[DFT (r2SCAN)] (111) surface of aluminum, initially bare, with 21.8 oxygen atoms added per square nanometer, recoil ejection of O from the surface, kick along the outward normal to the O atom, which has 3 O-Al bonds to the surface and is outermost, 0.83 nm² cell at 0 K: average O-Al bond length to the surface before the kick = 1.80 Å, q_Bader of the kicked O (before the kick) = -1.64 e, avg. Bader charge (bonded Al neighbors, pre-kick) = 2.47 e